Computed values

Task: estimate the SG4 result for LuTaN2O [No. 46].
Answer: hole mass (harmonic mean over directions) 1.411 m_e

Task: estimate the r2SCAN+rVV10 result for Cd4S3O [No. 215].
Answer: hole mass (harmonic mean over directions) 0.285 m_e

Task: estimate the DFT-PBEsol result for AgInRuH6 [P312] (remark: doubtful: the gap is so narrow that the bands may be inverted).
Answer: hole mass (harmonic mean over directions) 0.552 m_e

Q: What does DFT-r2SCAN give for AgAl2AsTe2 [No. 119] (remark: doubtful)?
A: The hole mass (harmonic mean over directions) is 0.317 m_e.

Q: What does DFT-PBEsol give for Pb5SSe2Te2 [R3m] (remark: doubtful)?
A: The hole mass (harmonic mean over directions) is 0.113 m_e.

Q: What does DFT-r2SCAN give for BaSrBiVO6 [No. 146]?
A: The hole mass (harmonic mean over directions) is 0.860 m_e.

Task: estimate the DFT-PBEsol result for Pb4SSeTe2 [Pmm2] (remark: doubtful: the gap is so narrow that the bands may be inverted).
Answer: hole mass (harmonic mean over directions) 0.096 m_e

Q: What does DFT-PBEsol give for NbVMoO8 [No. 8]?
A: The hole mass (harmonic mean over directions) is 2.150 m_e and the highest zone-centre vibration of the computed cell is 954.1 cm⁻¹.

Q: What does DFT-r2SCAN give for Li3ClI2 [No. 44]?
A: The hole mass (harmonic mean over directions) is 1.116 m_e.

Task: estimate the DFT-r2SCAN result for ordered TlBr0.6I0.4 [No. 12] (remark: doubtful).
Answer: hole mass (harmonic mean over directions) 0.504 m_e

Task: estimate the DFT-PBEsol result for Ba4AsSe2Cl [No. 10].
Answer: hole mass (harmonic mean over directions) 0.382 m_e, shear modulus (Hill average) 20.43 GPa, Young's modulus (Hill average) 51.46 GPa, Poisson's ratio (Hill average) 0.260 and longitudinal speed of sound in a polycrystal 3.600 km/s

Task: estimate the DFT-r2SCAN result for Na2YScS4 [No. 164] (remark: doubtful).
Answer: hole mass (harmonic mean over directions) 0.766 m_e

Task: estimate the mBJ result for LiBeP [No. 129] (uniaxially strained by +0.75% along [001]).
Answer: hole mass (harmonic mean over directions) 0.408 m_e

Task: estimate the DFT-r2SCAN result for Ra2CdSeO6 [No. 225] (remark: doubtful: the gap is so narrow that the bands may be inverted).
Answer: hole mass (harmonic mean over directions) 2.003 m_e

Q: What does r2SCAN+rVV10 give for ordered PbSe0.2Te0.8 [No. 160]?
A: The hole mass (harmonic mean over directions) is 0.492 m_e.

Q: What does DFT-r2SCAN give for Na2LaBiSe4 [No. 10]?
A: The hole mass (harmonic mean over directions) is 0.502 m_e.

Task: estimate the DFT (LDA) result for SrCa2S3 [No. 164].
Answer: hole mass (harmonic mean over directions) 0.466 m_e

Task: estimate the DFT-r2SCAN result for CsAuCdTe2 [Cmme].
Answer: hole mass (harmonic mean over directions) 0.619 m_e

Q: What does DFT-r2SCAN give for Ca2CdZn3Te6 [P3m1]?
A: The hole mass (harmonic mean over directions) is 0.377 m_e.

Q: What does r2SCAN+D4 give for CsSiH2 [No. 5] (remark: doubtful)?
A: The hole mass (harmonic mean over directions) is 4.081 m_e.

Task: estimate the DFT (LDA) result for ZnSn3O4 [Pmm2].
Answer: hole mass (harmonic mean over directions) 0.581 m_e

Q: What does DFT-r2SCAN give for Ca4NSbTe [No. 63]?
A: The hole mass (harmonic mean over directions) is 0.311 m_e.

Task: estimate the DFT (LDA) result for BaSrZnF6 [No. 44].
Answer: hole mass (harmonic mean over directions) 3.903 m_e

Task: estimate the DFT-PBEsol result for InAl4P5 [Imm2].
Answer: hole mass (harmonic mean over directions) 0.456 m_e, shear modulus (Hill average) 42.65 GPa, Young's modulus (Hill average) 109.2 GPa, Poisson's ratio (Hill average) 0.280 and Vickers hardness (empirical estimate) 6.439 GPa

Task: estimate the WC result for HfZrRh2Sb2 [No. 160].
Answer: hole mass (harmonic mean over directions) 0.405 m_e

Q: What does mBJ give for KLaSe2 [P-3m1]?
A: The hole mass (harmonic mean over directions) is 0.946 m_e.

Q: What does DFT (LDA) give for NaTlS [No. 156]?
A: The hole mass (harmonic mean over directions) is 0.733 m_e.

Task: estimate the BEEF-vdW result for Cs2SrCaH6 [No. 225].
Answer: hole mass (harmonic mean over directions) 1.150 m_e

Q: What does GAM give for chalcopyrite zinc silicon nitride?
A: The hole mass (harmonic mean over directions) is 1.271 m_e.

Q: What does DFT-r2SCAN give for Cs6B2SO5 [No. 6] (remark: doubtful)?
A: The hole mass (harmonic mean over directions) is 5.486 m_e.

Task: estimate the MS-B86bl result for CsLuSSe [No. 160] (remark: doubtful).
Answer: hole mass (harmonic mean over directions) 0.570 m_e

Q: What does mTASK give for ordered Mg2Ge0.5Sn0.5 [No. 166]?
A: The hole mass (harmonic mean over directions) is 0.229 m_e.